Calculated properties

hcp Cu (P6₃/mmc, no. 194) | GGA-PBEsol | phonon-limited basal-plane resistivity at 300 K: 2.221 μΩ-cm | ρc (phonon-limited, 300 K): 1.985 μΩ-cm | dimensionless electron–phonon coupling λel-ph: 0.155 | mean free path of electrons at 300 K: 33.05 nm; vs measured: Cu (Fm-3m): resistivity 1.72 μΩ cm (OFHC copper), electron–phonon coupling constant 0.08 (femtosecond pump-probe reflectivity)
AlVW (P3m1, no. 156) | r²SCAN | phonon-limited basal-plane resistivity at 300 K: 12.37 μΩ-cm | ρc (phonon-limited, 300 K): 18.49 μΩ-cm | dimensionless electron–phonon coupling λel-ph: 0.188 | mean free path of electrons at 300 K: 14.03 nm